{"compound": "GB diffusion of Ga in the Σ5 (310)[001] symmetric tilt GB of fcc Au", "method": "RPBE", "remark": "the same calculation in r2SCAN missed its lab check", "energy of the segregated solute minus that at its most stable site in bulk Au [eV]": -0.45}